Calculated properties

Hf2TiCrN4 in I-4m2, #119, W at the Cr position, 1 of 4 replaced | DFT-PBEsol | density of states within about 0.4 eV of the Fermi energy: 0.426 states/eV per atom | spin polarization near the Fermi level: 10.65 % | maximum atom-resolved spin moment: 2.354 Bohr magnetons
BaPt in P63/mmc, #194, (11-20) facet, film thickness 12.5 Å | optB86b-vdW (remark: doubtful: it includes the strain energy of another functional's geometry) | surface formation energy: 0.84 J/m2
Ti4Fe3Ni in Pmmm, #47, Ta at the Ti position (next to 8 Fe), 1 of 16 replaced | DFT-PBEsol | density of states within about 0.4 eV of the Fermi energy: 0.845 states/eV per atom
Ba2Pd2Se3S in Pm, #6 | hybrid DFT (HSE06) | theoretical energy band gap: 1.21 eV